First-principles data

crystal & space group & method & computed E_g [eV] \\
\hline
Hf4SnSe8Te2 & P3m1 & TM & 0.00 \\